Simulation summary

Q: What does r2SCAN+D3(BJ) give for SiBr3 (hexabromodisilane) (R-3, #148) (at a pressure of 4 GPa) (remark: without LO-TO splitting)?
A: The maximum zone-center phonon frequency (no LO-TO splitting) is 589 cm^-1.

Q: What does hybrid DFT (HSE06) give for ZnRhIrTa (I-4m2, #119) (uniaxial strain ∥ [001]: +1.5%, transverse dimensions constant) (remark: without LO-TO splitting)?
A: The maximum zone-center phonon frequency (no LO-TO splitting) is 203 cm^-1.

Task: estimate the PET-MAD-S 1.6 (machine-learned potential) result for Hg2LiBSe4 (I-4, #82) (ε_biax = +3% in the (001) plane) (remark: without LO-TO splitting).
Answer: maximum zone-center phonon frequency (no LO-TO splitting) 525 cm^-1

Task: estimate the r2SCAN+D4 result for BeCu2SiS4 (I-42m) (+3% biaxial strain in the (100) plane) (remark: without LO-TO splitting).
Answer: maximum zone-center phonon frequency (no LO-TO splitting) 569 cm^-1

Task: estimate the DFT (r2SCAN) result for NaGe2H3O5 (P1) (remark: without LO-TO splitting).
Answer: maximum zone-center phonon frequency (no LO-TO splitting) 3708 cm^-1

Q: What does hybrid DFT (HSE06) give for Pt2NbCd (P4/mmm, #123) (remark: without LO-TO splitting)?
A: The maximum zone-center phonon frequency (no LO-TO splitting) is 232 cm^-1.

Q: What does DFT (PBEsol) give for Pb2O3 (P21/c) (+1% uniaxial strain along [100]) (remark: without LO-TO splitting)?
A: The maximum zone-center phonon frequency (no LO-TO splitting) is 547 cm^-1.

Task: estimate the SevenNet-l3i5 (machine-learned potential) result for LaTiAu2Zn (I-4m2) (remark: without LO-TO splitting).
Answer: maximum zone-center phonon frequency (no LO-TO splitting) 193 cm^-1

Task: estimate the PET-MAD-S 1.6 (machine-learned potential) result for Zn2AuMg (I4/mmm, #139) (remark: without LO-TO splitting).
Answer: maximum zone-center phonon frequency (no LO-TO splitting) 264 cm^-1

Q: What does r2SCAN+D3(BJ) give for MoNbSSe3 (P3m1, #156) (remark: without LO-TO splitting)?
A: The maximum zone-center phonon frequency (no LO-TO splitting) is 421 cm^-1.

Task: estimate the DFT (PBEsol) result for ZnCs2F4 (I4/mmm, #139) (remark: without LO-TO splitting).
Answer: maximum zone-center phonon frequency (no LO-TO splitting) 378 cm^-1

Q: What does SevenNet-l3i5 (machine-learned potential) give for PtAsS (Pmn21, #31) (remark: without LO-TO splitting)?
A: The maximum zone-center phonon frequency (no LO-TO splitting) is 269 cm^-1.

Q: What does DFT (r2SCAN) give for Ag6P2O6SeS (R3, #146) (remark: without LO-TO splitting)?
A: The maximum zone-center phonon frequency (no LO-TO splitting) is 1057 cm^-1.

Task: estimate the r2SCAN+D3(BJ) result for ordered In0.75Ga0.25Se0.5S0.5 (R3m, #160) (at a pressure of 4.5 GPa) (remark: without LO-TO splitting).
Answer: maximum zone-center phonon frequency (no LO-TO splitting) 315 cm^-1

Q: What does DFT (PBEsol) give for AlHI (Immm, #71) (with the lattice vectors of InHI) (remark: without LO-TO splitting)?
A: The maximum zone-center phonon frequency (no LO-TO splitting) is 4096 cm^-1.

Q: What does DFT (PBEsol) give for ordered Sn0.5Ge2.5C (Cmm2, #35) (remark: without LO-TO splitting)?
A: The maximum zone-center phonon frequency (no LO-TO splitting) is 531 cm^-1.